Q: What does vdW-DF-cx give for monoclinic Pt1 Se4 W1 (space group P2/m)?
A: The E_f is -0.16 eV atom⁻¹.

Q: What does mBJ give for orthorhombic As1 P1 Sn1 Zn1 (space group I2_12_12_1) (uniaxial strain ∥ [001]: +1.5%)?
A: The computed band-gap energy is 1.11 eV.